Calculated properties

formula & case & functional & remark & result \\
\hline
a-Ga-Zn-O (cation ratio Ga:Zn = 1:1) & O atom (bonded to 2 Ga and 1 Zn at 1.83 to 2.02 Å), defect-free, quenched sample 7 & LAK on r²SCAN geometries & such values missed their lab check; a learned potential made the glass & ¹⁷O QCC (C_Q) 2.55 MHz \\
zinc-blende gallium(III) phosphide & S–Cd defect pair (S_P–Cd_Ga), charge 0, atom: Cd with 3 P at 2.48 Å and 1 S at 2.61 Å, part of the defect & r²SCAN & - & net Bader charge on Cd in the ground state 0.63 e \\